First-principles data

At the PBEsol level, zirconium iridium cobalt germanide (ZrIrCo5Ge6) (Cmm2, No. 35) shows an enthalpy of formation of -0.38 eV per atom. At the PBEsol level, niobium sulfide (Nb2S5) (Pbam, No. 55) shows an enthalpy of formation of -0.63 eV per atom. At the GW (G0W0@PBE) level, H2SiMoO6 (R-3) shows a calculated smallest direct gap of 2.514 eV. According to r2SCAN, tin aluminum bismuth oxide (Sn2AlBiO6) (Fm-3m, No. 225) (under 6 GPa) has an a of 7.866 Å, a theoretical density of 7.771 g/cm^3, a mean nearest-neighbor separation of 2.076 Å and a ⟨d⟩ from the Sn site to its 12 NNs of 2.782 Å. At the r2SCAN level, KNaO (F-43m) (at 15 GPa) shows a volume of 14.4 Å³/atom. According to PET-MAD-S 1.6+D3(BJ) (machine-learned potential), ordered MoSe1.5Te0.5 (Imm2, No. 44) has a bulk modulus B of 41 GPa. At the PBE+D3(BJ) level, kesterite CZTSe shows a calculated energy band gap of 0.00 eV. In the lab, it shows a band gap of 1.0 eV (tetragonal). At the PBE level, ScBN2 (P3m1, No. 156) (at the lattice parameters of InBN2) shows a calculated energy band gap of 1.77 eV. According to PBEsol, MgH4O2Cl2 (C2/m, No. 12) has a calculated smallest direct gap of 5.312 eV. At the HSE06 level, GaBP2 (P-4m2, No. 115) shows a calculated energy band gap of 1.02 eV. According to LDA, titanium tantalum silicide (TiTaSi2) (P-6m2, No. 187) (-1.2% (010) biaxial strain) has a calculated energy band gap of 0.00 eV. At the r2SCAN level, titanite-type MnSi2O5 (magnetic moments reversed on every other (001) plane) shows a magnetization M of 0.00 μB per atom.